Simulation summary

With r2SCAN+rVV10, we obtain for amorphous Si57H36C7 at 1.835 g/cm³ (remark: a learned potential made the glass) a modulus of elasticity in tension of 58.9 GPa, a ⟨CN⟩ of 3.96, a mean nearest-neighbour bond distance of 2.335 Å, a formation energy of 0.114 eV per atom and a mean normal stress (positive in compression) of -0.10 GPa.
With r2SCAN+rVV10, we obtain for a-B₀.₇₈C₀.₀₈H₀.₁₄ (density 2.289 g/cm³) (remark: a learned potential made the glass) a modulus of elasticity in tension of 328 GPa, a ⟨CN⟩ of 5.80, a mean nearest-neighbour bond distance of 1.762 Å, a formation energy of 0.162 eV per atom and a mean normal stress (positive in compression) of 3.1 GPa.
Calculations on a-C₇₄Si₂₆ (density 2.855 g/cm³) with r2SCAN+rVV10 (remark: a learned potential made the glass) yield a modulus of elasticity in tension of 301 GPa, a mean nearest-neighbour bond distance of 1.732 Å, a formation energy of 0.546 eV per atom and a mean normal stress (positive in compression) of 6.1 GPa.
Calculations on a-C₂₈N₂₈Si₄₄ (density 2.379 g/cm³) with r2SCAN+rVV10 (remark: a learned potential made the glass) yield a modulus of elasticity in tension of 173 GPa, a mean nearest-neighbour bond distance of 1.833 Å, a formation energy of -0.207 eV per atom and a mean normal stress (positive in compression) of -5.6 GPa.